Computed values

Task: estimate the r2SCAN+rVV10 result for P4mm BaTiO<sub>3</sub>(110) covered by I4/mmm Ba<sub>2</sub>SnO<sub>4</sub>(001), fit 2.
Answer: work of separation 0.616 J/m², shortest film–substrate distance 2.56 angstrom and interface dipole barrier -1.27 eV

Task: estimate the r2SCAN+rVV10 result for Fm-3m Co2FeAl(110) on Fm-3m Co2MnSi(110).
Answer: work of separation 5.59 J/m², shortest film–substrate distance 2.41 angstrom and Φ(Co<sub>2</sub>FeAl) − Φ(Co<sub>2</sub>MnSi) 0.0753 eV

Q: What does r2SCAN+rVV10 give for Fm-3m LaMg3(110) on I41/a BaMoO4(112) (remark: this method failed a lab check: work of separation)?
A: The work of separation is 1.07 J/m².

Q: What does r2SCAN+rVV10 give for Os(0001)/Ga<sub>2</sub>O<sub>3</sub>(010) (β-gallia type) (remark: this method failed a lab check: a work of adhesion's change between two substrates)?
A: The work of separation is 2.54 J/m², the work of adhesion W<sub>ad</sub> (at most 2γ_metal) is 2.54 J/m² and the contact angle is 108 degrees.

Task: estimate the r2SCAN+rVV10 result for F-43m AgI(110) covered by Pm-3m TmAu(100) (remark: this method failed a lab check: work of separation).
Answer: work of separation 1.88 J/m²

Task: estimate the r2SCAN+rVV10 result for Pnma Sr<sub>2</sub>Si(001) covered by Fm-3m MgSe(100).
Answer: work of separation 0.804 J/m², shortest film–substrate distance 2.56 angstrom and interface dipole barrier 0.577 eV

Task: estimate the r2SCAN+rVV10 result for Pm-3m BaSnO<sub>3</sub>(100) covered by Fm-3m CsF(100), fit 2.
Answer: work of separation 0.624 J/m², shortest film–substrate distance 2.06 angstrom and interface dipole barrier -2.11 eV

Q: What does r2SCAN+rVV10 give for Fm-3m NbN(100) covered by P4/mmm MnAl(001)?
A: The work of separation is 2.16 J/m², the shortest film–substrate distance is 2.08 angstrom and the Φ(MnAl) − Φ(NbN) is 0.658 eV.

Task: estimate the r2SCAN+rVV10 result for Pca2<sub>1</sub> Bi<sub>2</sub>MoO<sub>6</sub>(100) covered by Fm-3m Pd(100) (remark: this method failed a lab check: work of separation).
Answer: work of separation 1.31 J/m²

Q: What does r2SCAN+rVV10 give for P4/nmm TaMoN(001) covered by I4<sub>1</sub>/amd Sn(110)?
A: The work of separation is 1.33 J/m², the shortest film–substrate distance is 2.97 angstrom and the Φ(Sn) − Φ(TaMoN) is 1.83 eV.

Q: What does r2SCAN+rVV10 give for Pnma Co2Si(100) on P21/m PbTi3O7(101) (remark: this method failed a lab check: work of separation)?
A: The work of separation is 1.66 J/m².

Task: estimate the r2SCAN+rVV10 result for Fm-3m BaO(100) covered by Fm-3m PbS(100).
Answer: work of separation 0.588 J/m², shortest film–substrate distance 2.36 angstrom and interface dipole barrier 1.98 eV

Task: estimate the r2SCAN+rVV10 result for P-3m1 Sc2C(0001) on Fm-3m CaO(100) (remark: this method failed a lab check: work of separation).
Answer: work of separation 0.425 J/m²

Task: estimate the r2SCAN+rVV10 result for Sb(0001)/rock salt-structured SrO(110) (remark: this method failed a lab check: a work of adhesion's change between two substrates).
Answer: work of separation 0.760 J/m², work of adhesion W<sub>ad</sub> (at most 2γ_metal) 0.601 J/m² and contact angle 0 degrees

Task: estimate the r2SCAN+rVV10 result for P4/mmm BaNb4O6(001) on Fddd TiSi2(010).
Answer: work of separation 1.35 J/m², shortest film–substrate distance 2.06 angstrom and Φ(BaNb<sub>4</sub>O<sub>6</sub>) − Φ(TiSi<sub>2</sub>) -1.46 eV

Q: What does r2SCAN+rVV10 give for I-42d ZnGeAs<sub>2</sub>(110) covered by Cmc2<sub>1</sub> Bi<sub>2</sub>GeO<sub>5</sub>(110)?
A: The work of separation is 1.01 J/m², the shortest film–substrate distance is 1.80 angstrom and the interface dipole barrier is -2.07 eV.

Q: What does r2SCAN+rVV10 give for F-43m ZnSe(100) covered by Fd-3m Si(110), fit 2?
A: The work of separation is 1.59 J/m², the shortest film–substrate distance is 2.31 angstrom and the interface dipole barrier is -0.807 eV.

Q: What does r2SCAN+rVV10 give for Sn(100) on ZnTiO3(10−14) (ilmenite structure) (remark: this method failed a lab check: a work of adhesion's change between two substrates)?
A: The work of separation is 0.540 J/m², the work of adhesion W<sub>ad</sub> (at most 2γ_metal) is 0.537 J/m² and the contact angle is 95.5 degrees.

Task: estimate the r2SCAN+rVV10 result for Ia-3 Pr<sub>2</sub>O<sub>3</sub>(110) covered by Fddd Sc<sub>2</sub>Te<sub>3</sub>(001).
Answer: work of separation 1.12 J/m², shortest film–substrate distance 1.92 angstrom and interface dipole barrier 2.15 eV

Task: estimate the r2SCAN+rVV10 result for Pnnm CrB<sub>4</sub>(100) covered by I4<sub>1</sub>/amd Sn(100).
Answer: work of separation 3.24 J/m², shortest film–substrate distance 2.41 angstrom and Φ(Sn) − Φ(CrB<sub>4</sub>) 0.288 eV

Q: What does r2SCAN+rVV10 give for Al(111)/rhombohedral oxyfluoride-structured YOF(0001) (remark: this method failed a lab check: a work of adhesion's change between two substrates)?
A: The work of separation is 0.300 J/m², the work of adhesion W<sub>ad</sub> (at most 2γ_metal) is 0.299 J/m² and the contact angle is 135 degrees.

Task: estimate the r2SCAN+rVV10 result for Im-3m Mo(100) covered by Pm-3m SmRh(100).
Answer: work of separation 4.50 J/m², shortest film–substrate distance 2.47 angstrom and Φ(SmRh) − Φ(Mo) 0.232 eV

Task: estimate the r2SCAN+rVV10 result for Fm-3m NbN(100) on Pnnm OsAs2(101) (remark: this method failed a lab check: work of separation).
Answer: work of separation 2.42 J/m²

Q: What does r2SCAN+rVV10 give for Pnma Co<sub>2</sub>Si(100) covered by I4/mmm Pt<sub>2</sub>Si(101), fit 2?
A: The work of separation is 3.67 J/m², the shortest film–substrate distance is 2.16 angstrom and the Φ(Pt<sub>2</sub>Si) − Φ(Co<sub>2</sub>Si) is 1.14 eV.

Q: What does r2SCAN+rVV10 give for Im-3m Ta(111) on P63/mmc MoTe2(0001) (remark: this method failed a lab check: work of separation)?
A: The work of separation is 1.38 J/m².

Task: estimate the r2SCAN+rVV10 result for F-43m InP(111)A covered by P6/mmm ScB<sub>2</sub>(0001), fit 2 (remark: this method failed a lab check: work of separation).
Answer: work of separation 2.60 J/m²

Q: What does r2SCAN+rVV10 give for P63/mmc InGaO3(0001) on P-3m1 MgI2(0001)?
A: The work of separation is 0.167 J/m², the shortest film–substrate distance is 3.25 angstrom and the interface dipole barrier is 0.168 eV.

Q: What does r2SCAN+rVV10 give for P-3m1 La<sub>2</sub>O<sub>3</sub>(0001) covered by P6<sub>3</sub>mc InN(10-10)?
A: The work of separation is 1.44 J/m², the shortest film–substrate distance is 2.14 angstrom and the interface dipole barrier is 0.917 eV.

Q: What does r2SCAN+rVV10 give for P-4m2 CdZnTe2(100) [zincblende (110)] on F-43m ZnSe(110)?
A: The work of separation is 0.173 J/m², the shortest film–substrate distance is 2.73 angstrom and the interface dipole barrier is -0.214 eV.

Q: What does r2SCAN+rVV10 give for P2<sub>1</sub>/c Ba<sub>2</sub>TiO<sub>4</sub>(001) covered by P-3m1 ZrS<sub>2</sub>(0001)?
A: The work of separation is 0.325 J/m², the shortest film–substrate distance is 3.19 angstrom and the interface dipole barrier is 0.923 eV.

Q: What does r2SCAN+rVV10 give for I4/mcm Ba<sub>3</sub>SiO<sub>5</sub>(001) covered by Fd-3m C(100)?
A: The work of separation is 1.23 J/m², the shortest film–substrate distance is 1.38 angstrom and the interface dipole barrier is 4.32 eV.

Task: estimate the r2SCAN+rVV10 result for Fm-3m HoS(100) covered by Fm-3m ScSe(100).
Answer: work of separation 1.44 J/m², shortest film–substrate distance 2.60 angstrom and Φ(ScSe) − Φ(HoS) 0.569 eV